Simulation summary

H_i point defect near the interface of a-HfO2 on a-In2O3, within amorphous In2O3, 1.7 Å off interface 2, attached to 1 O in charge state q = +1, to 2 In in charge state q = -1
functional: TASK
remark: one site in one model; shallow levels aren't counted
stable charge q between the valence and conduction band edges of a-In2O3: 1 e